Q: What does HSE06 + transition-state theory with r2SCAN prefactors give for oxygen vacancy in amorphous indium–gallium oxide (In:Ga atomic ratio 1:1) (180-atom supercell, sample 3) (remark: a learned potential made the glass; not checked against measurements; the highest saddle's energy is only estimated; corrected for the glass's own relaxation)?
A: The log10 of the defect diffusion coefficient in cm²/s at 100 °C, with the Fermi level at the CBM and trapping at charge 0 is -24.5, the log10 of the defect diffusion coefficient in cm²/s at 200 °C, with the Fermi level at the CBM and trapping at charge 0 is -19.7 and the log10 of the defect diffusion coefficient in cm²/s at 300 °C, with the Fermi level at the CBM and trapping at charge 0 is -16.6.

Q: What does DD-PBE0 + transition-state theory with r2SCAN prefactors give for oxygen vacancy in amorphous indium–zinc oxide (In:Zn atomic ratio 1:1) (162-atom supercell, sample 7) (remark: a learned potential made the glass; not checked against measurements; corrected for the glass's own relaxation)?
A: The defect diffusivity at 100 °C in charge state +2, as log10(D in cm²/s) is -20.4, the defect diffusivity at 200 °C in charge state +2, as log10(D in cm²/s) is -16.3, the defect diffusivity at 300 °C in charge state +2, as log10(D in cm²/s) is -13.7 and the defect diffusivity at 400 °C in charge state +2, as log10(D in cm²/s) is -11.9.

Q: What does r2SCAN + transition-state theory give for interstitial H in a-InGaZnO₄ cooled at a rate of 270 K ps⁻¹ (168-atom supercell, sample 1) (remark: a learned potential made the glass; the activation energy is too high, to judge by measurements)?
A: The defect diffusivity at 100 °C in charge state +1, as log10(D in cm²/s) is -19.0, the defect diffusivity at 200 °C in charge state +1, as log10(D in cm²/s) is -15.1, the defect diffusivity at 300 °C in charge state +1, as log10(D in cm²/s) is -12.5 and the defect diffusivity at 400 °C in charge state +1, as log10(D in cm²/s) is -10.7.

Q: What does r2SCAN + transition-state theory give for H_i in a-In-Ga-Zn-O (In:Ga:Zn = 2:3:1) (sample-averaged value) (remark: a learned potential made the glass; the activation energy is too high, to judge by measurements)?
A: The log10 of the defect diffusion coefficient in cm²/s at 100 °C, with the Fermi level at the CBM and trapping at charge -1 is -19.4, the log10 of the defect diffusion coefficient in cm²/s at 200 °C, with the Fermi level at the CBM and trapping at charge -1 is -15.6, the log10 of the defect diffusion coefficient in cm²/s at 300 °C, with the Fermi level at the CBM and trapping at charge -1 is -13.2 and the log10 of the defect diffusion coefficient in cm²/s at 400 °C, with the Fermi level at the CBM and trapping at charge -1 is -11.5.